First-principles data

The recoil ejection of GeH2 from the surface of Si0.5Ge0.5(100)-(2×1), with one H on each dimer atom, then modified (added HF: 1.6 per nm²) (kick along the outward normal to the group GeH2 as a whole, which has 1 Ge-Ge and 1 Ge-Si bonds to the surface and whose Ge lies 1.34 Å below the highest atom, 1.22 nm² cell at 0 K, one trajectory after a recoil of 5.498 eV) was studied in r2SCAN molecular dynamics, where its greatest force pulling the GeH2 back equals 3.21 eV/Å, its rise of the GeH2 at the greatest force equals 1.06 Å, its angle of its flight from the normal (as the GeH2 comes clear) equals 4 degrees, its kinetic energy of its lateral motion (as the GeH2 comes clear) equals 0.00 eV, its kinetic energy of its rotation and vibration (as the GeH2 comes clear) equals 0.03 eV and its kinetic energy of the slab (as the GeH2 comes clear) equals 0.82 eV.